Calculated properties

compound	space group	method	remark	ω_max(Γ) [1/cm]
Ag2Al2TeS3	C2	MACE-MPA-0 (machine-learned potential)	without LO-TO splitting	391
In2SnS	I-42d	SOGGA	without LO-TO splitting	233